1. Si(100)-(2×1):Cl with one Cl on each dimer atom, etch step (*Ge)(*Si)(*SiCl)SiCl + Cl(g) → (*Ge)(*SiCl)SiCl2 + *Si• (Cl• breaking the Si-Si back bond; Ge in place of one of the site's Si neighbours), simulation cell with a 1.18 nm² cross-section parallel to the surface: r2SCAN+rVV10 (remark: without the halogen atom's spin-orbit coupling) zero-point correction to the adsorption energy before reaction 0.01 eV, zero-point correction to the reaction energy (from the separated reactants to the product) 0.02 eV
2. LiF surface with (100) orientation, ligand transfer F* + Ti(NMe2)4 → NMe2* + TiF(NMe2)3, which hands NMe2 to a top Li atom (originally bonded to 5 F), simulation cell with a 1.18 nm² cross-section parallel to the surface: r2SCAN+rVV10 zero-point correction to the adsorption energy before reaction -0.01 eV, zero-point correction to the reaction energy (from the separated reactants to the separated products) -0.03 eV